DFT results

## LuAg3Sc2S6 (space group P-31m, trigonal)
r²SCAN+rVV10 results
net moment: 0.00 μB per atom

## CAs2O5 (space group P212121, orthorhombic)
r2SCAN results
net moment: 0.00 μB per atom

## NaSnP (space group P63mc, hexagonal)
r²SCAN+rVV10 results
net moment: 0.00 μB per atom

## Ca2Au2Bi (space group Cmmm)
r2SCAN results
net moment: 0.00 μB per atom

## RbTh2PdAs3 (space group P-6m2, hexagonal)
r²SCAN+rVV10 results
net moment: 0.00 μB per atom

## ZrRhP (space group F-43m, cubic)
r2SCAN results
net moment: 0.00 μB per atom

## BaAlGe (space group P-6m2, hexagonal)
rev-vdW-DF2 results
net moment: 0.00 μB per atom

## bixbyite indium oxide (space group Ia-3, cubic)
r²SCAN+rVV10 results
net moment: 0.00 μB per atom